Calculated properties

formula, case, theory, remark, initial-state term of ΔE_B(O 1s) relative to O bonded to O in gaseous O3 [eV]
"hydroxylated α-cristobalite SiO2(101) (single silanols, 4.9 OH/nm²)", "O atom (in C5H5MgO3; bonded to C and O; accepting an H bond from O; one of 2 alike) of the adsorbed product of the step O-Mg(C5H5)* + O3 → O-Mg(C5H5O3)* (earlier: MgCp2 binds at O-H and loses Cp as CpH), 0.61 nm⁻² coverage", r2SCAN ΔSCF on r2SCAN+rVV10 geometries, not checked against measurements; the product may have lower forms, -1.45